Calculated properties

| Compound | Functional | Remark | Result |
|---|---|---|---|
| the gas-phase reaction CH2Cl2 → CH2Cl + Cl | a collision-limit estimate on ωB97M(2)//PBE0-D3(BJ) | not checked against measurements | upper-limit estimate of log10(k<sub>∞</sub> / s⁻¹) at T = 200 °C -19.1; upper-limit estimate of log10(k<sub>∞</sub> / s⁻¹) at T = 300 °C -12.7; upper-limit estimate of log10(k<sub>∞</sub> / s⁻¹) at T = 400 °C -8.3 |
| AlH<sub>2</sub>F(ads) → AlHF(ads) + H(ads) on Al-terminated γ-TiAl(110) | optB88-vdW//rev-vdW-DF2 | the same calculation in rev-vdW-DF2 missed its lab check | saddle-point energy with respect to the gaseous reactant -1.74 eV |